DFT results

BEEF-vdW run on Ag3SbO4 in C2/c, #15 (remark: doubtful: it includes the strain energy of another functional's geometry) finished: ΔEf = -0.62 eV atom⁻¹
r2SCAN run on In2Sr3Ge4 in C2/m, #12 finished: ΔEf = -0.55 eV atom⁻¹
LDA run on Ga2Mn3Si in Cmmm, #65 (remark: doubtful: it includes the strain energy of another functional's geometry) finished: ΔEf = -0.07 eV atom⁻¹
r2SCAN-L run on Ni2Hf3Si3Ge in Cm, #8 (remark: doubtful: it includes the strain energy of another functional's geometry) finished: ΔEf = -0.65 eV atom⁻¹
PET-MAD-S 1.6 (machine-learned potential) run on Te2Se in P-3m1 (remark: doubtful: it includes the strain energy of another functional's geometry) finished: ΔEf = 0.07 eV atom⁻¹
HSE06 run on Li2RbCsSSe in Amm2, #38 finished: ΔEf = -1.11 eV atom⁻¹
rSCAN run on PbCrF6 in R-3m (remark: doubtful: it includes the strain energy of another functional's geometry) finished: ΔEf = -2.71 eV atom⁻¹
PBEsol+D3(BJ) run on PbHg3SeTe3 in Pmm2 (remark: doubtful: it includes the strain energy of another functional's geometry) finished: ΔEf = -0.05 eV atom⁻¹
HSE06 run on CuRbC2 in P4_2/mmc, #131 finished: ΔEf = 0.23 eV atom⁻¹
SevenNet-l3i5+D3(BJ) (machine-learned potential) run on Sn2SSe3 in C2/m, #12, C2/m configuration, 39% heteroatomic pairs finished: ΔEf = -0.29 eV atom⁻¹
OFR2 run on BiPbCdSb in I2_12_12_1, #24 (remark: doubtful: it includes the strain energy of another functional's geometry) finished: ΔEf = 0.09 eV atom⁻¹
r2SCAN run on Rh2Cr2C in R-3m, #166 finished: ΔEf = 0.00 eV atom⁻¹